ωB97M-V//ωB97X-D3(BJ) run on gas-phase ion-pair formation e⁻ + ScMe2(OH) → ScMe2⁺ + OH⁻ + e⁻ (remark: not checked against measurements) finished: thermochemical threshold at 0 K = 9.82 eV
PBE0-D3(BJ)//ωB97X-D3(BJ) run on gas-phase dissociative electron attachment e⁻ + InH(NEtMe) → InH + NEtMe⁻ (remark: not checked against measurements) finished: thermochemical threshold at 0 K = 0.56 eV
ωB97M-V//ωB97X-D3(BJ) run on electron-attachment-induced OH loss from gas-phase AlH(OH) giving AlH⁻ (remark: not checked against measurements) finished: thermochemical threshold at 0 K = 3.81 eV
ωB97M-V//ωB97X-D3(BJ) run on gas-phase dissociative electron attachment e⁻ + MoCl3(NEt2) → MoCl2(NEt2)⁻ + Cl (remark: not checked against measurements) finished: thermochemical threshold at 0 K = 2.04 eV